DFT results

- the reactant complex of the gas-phase abstraction Cu(Me-amd) + Cl → Cu(CH3NC(CH3)NCH2) + HCl, doublet; Me-amd: N,N'-dimethylacetamidinate: PBE0-D3(BJ)//ωB97X-D3(BJ) (remark: not checked against measurements) relative enthalpy ΔH at 298 K (isolated reactants taken as zero) -339.3 kJ/mol
- entrance-channel complex of the gas-phase Mo(C6H6)(CO)2 + CH3CH2I → Mo(C2H5)(C6H6)I(CO)2 oxidative addition, singlet spin state: PBE0-D3(BJ)//ωB97X-D3(BJ) (remark: not checked against measurements) relative enthalpy ΔH at 298 K (isolated reactants taken as zero) -113.1 kJ/mol
- pre-reactive complex for the protonolysis reaction SiCl(CH3)2(OH) + H2O → SiCl(CH3)(OH)2 + CH4 in the gas phase, singlet spin state: ωB97M-V//ωB97X-D3(BJ) (remark: not checked against measurements) relative enthalpy ΔH at 298 K (isolated reactants taken as zero) -27.2 kJ/mol
- entrance-channel complex of the gas-phase Pt(CH3)2(CO) + HBr → PtH(CH3)2Br(CO) oxidative addition, singlet spin state: r2SCAN-D4//ωB97X-D3(BJ) (remark: not checked against measurements) relative enthalpy ΔH at 298 K (isolated reactants taken as zero) -46.1 kJ/mol
- pre-reaction complex of the gas-phase insertion SiH3N(CH3)2 + SiHCl → CH3N(CH3)SiH2SiH2Cl, singlet spin state: ωB97M-V//ωB97X-D3(BJ) (remark: not checked against measurements) relative enthalpy ΔH at 298 K (isolated reactants taken as zero) -109.1 kJ/mol
- product complex (PC) for the ligand exchange TiHI3(g) + SiH4(g) → TiH2I2(g) + SiH3I(g), singlet spin state: PBE0-D3(BJ)//ωB97X-D3(BJ) (remark: not checked against measurements) relative enthalpy ΔH at 298 K (isolated reactants taken as zero) 65.0 kJ/mol
- reactant complex of the gas-phase ligand exchange TaI5 + Al(N(CH3)2)3 → Ta(N(CH3)2)I4 + Al(N(CH3)2)2I, singlet spin state: PBE0-D3(BJ)//ωB97X-D3(BJ) (remark: not checked against measurements) relative enthalpy ΔH at 298 K (isolated reactants taken as zero) -37.1 kJ/mol
- product complex (PC) for the ligand exchange Ti(CH3)2I2(g) + Al(CH3)3(g) → Ti(CH3)3I(g) + Al(CH3)2I(g), singlet spin state: ωB97M-V//ωB97X-D3(BJ) (remark: not checked against measurements) relative enthalpy ΔH at 298 K (isolated reactants taken as zero) -49.3 kJ/mol
- pre-reactive complex for the protonolysis reaction Sn(CH3)(OH)3 + H2O → Sn(OH)4 + CH4 in the gas phase, singlet spin state: ωB97M-V//ωB97X-D3(BJ) (remark: not checked against measurements) relative enthalpy ΔH at 298 K (isolated reactants taken as zero) -41.8 kJ/mol
- the product complex of the gas-phase ligand exchange WHBr4 + AlH3 → WH2Br3 + AlH2Br, doublet: PBE0-D3(BJ)//ωB97X-D3(BJ) (ωB97X-V for some structures) (remark: not checked against measurements; strong spin-orbit coupling is left out) relative enthalpy ΔH at 298 K (isolated reactants taken as zero) -225.0 kJ/mol
- the reactant complex of the gas-phase protolysis Al(CH3)2Cl + CH3SH → Al(CH3S)(CH3)2 + HCl, singlet: ωB97M-V//ωB97X-D3(BJ) (remark: not checked against measurements) relative enthalpy ΔH at 298 K (isolated reactants taken as zero) -68.4 kJ/mol
- pre-reaction complex for the gas-phase abstraction reaction Al(CH3)2Cl + F → Al(CH2)(CH3)Cl + HF, S = 1/2: PW6B95-D3(BJ)//ωB97X-D3(BJ) (remark: not checked against measurements) relative enthalpy ΔH at 298 K (isolated reactants taken as zero) -344.5 kJ/mol
- product complex of the gas-phase protolysis Co(Me-amd)2 + HCOOH → Co(Me-amd)(HCOO) + HMe-amd, quartet; HMe-amd: N,N'-dimethylacetamidine, Me-amd: N,N'-dimethylacetamidinate: PBE0-D3(BJ)//ωB97X-D3(BJ) (remark: not checked against measurements) relative enthalpy ΔH at 298 K (isolated reactants taken as zero) -130.9 kJ/mol
- product complex (PC) for the ligand exchange BH2Br(g) + AlH3(g) → BH3(g) + AlH2Br(g), singlet spin state: PW6B95-D3(BJ)//ωB97X-D3(BJ) (remark: not checked against measurements) relative enthalpy ΔH at 298 K (isolated reactants taken as zero) -238.9 kJ/mol
- pre-reaction complex of the gas-phase ligand exchange HfH3(CH3O) + AlH3 → HfH4 + AlH2(CH3O), singlet spin state: PW6B95-D3(BJ)//ωB97X-D3(BJ) (remark: not checked against measurements) relative enthalpy ΔH at 298 K (isolated reactants taken as zero) -175.8 kJ/mol
- the reactant complex of the gas-phase abstraction AlH(CH3)2 + F → AlH(CH2)(CH3) + HF, doublet: r2SCAN-D4//ωB97X-D3(BJ) (remark: not checked against measurements) relative enthalpy ΔH at 298 K (isolated reactants taken as zero) -369.7 kJ/mol
- reactant complex of the gas-phase ligand exchange WOF4 + SiH3N(CH3)2 → WO(N(CH3)2)F3 + SiH3F, singlet spin state: PW6B95-D3(BJ)//ωB97X-D3(BJ) (remark: not checked against measurements) relative enthalpy ΔH at 298 K (isolated reactants taken as zero) -91.8 kJ/mol
- product complex of the gas-phase ligand exchange Ti(N(CH3)2)4 + AlI3 → Ti(N(CH3)2)3I + Al(N(CH3)2)I2, singlet spin state: PW6B95-D3(BJ)//ωB97X-D3(BJ) (remark: not checked against measurements) relative enthalpy ΔH at 298 K (isolated reactants taken as zero) -229.0 kJ/mol
- the reactant complex of the gas-phase ligand exchange Hf(C2H5)2F2 + Zn(C2H5)2 → Hf(C2H5)3F + Zn(C2H5)F, singlet: PBE0-D3(BJ)//ωB97X-D3(BJ) (remark: not checked against measurements) relative enthalpy ΔH at 298 K (isolated reactants taken as zero) -18.4 kJ/mol
- pre-reactive complex for the protonolysis reaction Zr(OH)2F2 + H2O → Zr(OH)3F + HF in the gas phase, singlet spin state: ωB97M-V//ωB97X-D3(BJ) (remark: not checked against measurements) relative enthalpy ΔH at 298 K (isolated reactants taken as zero) -57.5 kJ/mol
- product complex (PC) for the ligand exchange Ta(CH3)4Cl(g) + Al(CH3)3(g) → Ta(CH3)5(g) + Al(CH3)2Cl(g), singlet spin state: PBE0-D3(BJ)//ωB97X-D3(BJ) (remark: not checked against measurements) relative enthalpy ΔH at 298 K (isolated reactants taken as zero) -44.9 kJ/mol
- post-reaction complex of the gas-phase ligand exchange Cu(acac)2 + SiCl4 → Cu(acac)Cl + SiCl3OC(CH3)(CHC(CH3)(O)), doublet; acac: acetylacetonate: PBE0-D3(BJ)//ωB97X-D3(BJ) (remark: not checked against measurements) relative enthalpy ΔH at 298 K (isolated reactants taken as zero) -21.7 kJ/mol
- intermediate of the gas-phase protolysis ScCp3 + N2H4 → Sc(NH2NH)Cp2 + CpH, S = 0, reacting bonds present: only the original H-N and the newly formed Sc-N: PBE0-D3(BJ)//ωB97X-D3(BJ) (remark: not checked against measurements) relative enthalpy ΔH at 298 K (isolated reactants taken as zero) -35.0 kJ/mol
- pre-reaction complex of the gas-phase ligand exchange HfCl4 + In(CH3)3 → Hf(CH3)Cl3 + In(CH3)2Cl, singlet spin state: PW6B95-D3(BJ)//ωB97X-D3(BJ) (remark: not checked against measurements) relative enthalpy ΔH at 298 K (isolated reactants taken as zero) -38.3 kJ/mol